DFT results

| Crystal | Space group | Theory | Result |
|---|---|---|---|
| NaCe2TaO6 | P21/c, no. 14 | r2SCAN+U shifted to the HSE06 gap | static refractive index n(0) 1.96; electronic dielectric constant 3.83; n(589 nm) 1.99; birefringence in the long-wavelength limit 0.046; 589 nm birefringence 0.048; Abbe number Vd 44 |
| Rb3CeAc2S6 | C2/m | r2SCAN+rVV10 | conduction-band effective mass at 6° from the a axis 9.5 m0; electron effective mass along b 9.9 m0; electron effective mass along a direction 6° from the reciprocal axis c* 17 m0 |
| Ti2Co | Cmcm | DFT-r2SCAN | Im ε_inter at ħω = 3 eV 21; Im ε_inter at ħω = 5 eV 8.4 |
| RbTlCu2Se2 | Cmcm, no. 63 | r2SCAN+rVV10 | number of electrons in occupied 4p states per Rb atom 6.0; Rb 4p-band center vs. VBM (occupied states) -10.94 eV; number of electrons in occupied 6s states per Tl atom 1.9; Tl 6s-band center vs. VBM (occupied states) -5.07 eV; number of electrons in occupied 6p states per Tl atom 1.2; number of electrons in occupied 3d states per Cu atom 9.7 |
| C26H24Cl2N8NiO10S2 | P-1 | r2SCAN+rVV10 | E_VBM − E_VBM(opposite spin) 0.41 eV; onset of opposite-spin states above the bottom of the conduction band 0.01 eV |
| WPt6Ga | P4/mmm, no. 123 | DFT-r2SCAN | mean Bader charge on tungsten atoms 1.42 e; mean Bader charge on platinum atoms -0.39 e; mean Bader charge on gallium atoms 0.91 e |
| NdMgPt | P-62m, no. 189 | DFT-r2SCAN | nearest-neighbour Mg–Pt distance 2.74 angstrom; nearest-neighbour Nd–Pt distance 3.07 angstrom |
| LaMg2Zn2Sn2 | R-3m, no. 166 | DFT-r2SCAN | CIELAB lightness 81; a* 0.00; yellowness (b*) -4; CIELAB chroma 4 |
| Pd8CuP2 | C2/m, no. 12 | DFT-r2SCAN | R(450 nm) 53 %; R(550 nm) 55 %; R(633 nm) 58 %; R(650 nm) 58 % |
| Ag7As | Fm-3m | DFT-r2SCAN | CIELAB lightness 88; a* 0.00; yellowness (b*) 3; CIELAB chroma 3 |
| Hf4MnRu3 | Pmmm, no. 47 | DFT-r2SCAN | mean Bader atomic volume of hafnium 13.2 Å³; mean Bader atomic volume of manganese 16.5 Å³; mean Bader atomic volume of ruthenium 21.0 Å³ |
| Cr3Nb5Se20 | P1 | r2SCAN+rVV10 | formation energy -0.79 eV per atom |
| ScMg5 | Cmmm, no. 65 | DFT-r2SCAN | CIELAB lightness 85; a* 0.00; yellowness (b*) 0.00; CIELAB chroma 0.00 |
| CuZn(SO4)2 | C2/m, no. 12 | DFT-r2SCAN | me* (DOS) 12 m0; effective density of states in the conduction band at room temperature 1e+21 cm^-3; gap to the next-higher conduction band in the same spin channel 3.39 eV; hole mass 2.6 m0; mh* (DOS) 2.4 m0; valence band effective density of states Nv at room temperature 9.6e+19 cm^-3 |
| Sc4Al3Si | Pmm2, no. 25 | DFT-r2SCAN | V/N 20.4 Å3/atom |
| Ba2CoTaO6 | Immm | DFT-r2SCAN | average spin moment ms per Co site including the moments it induces 3.92 μ_B |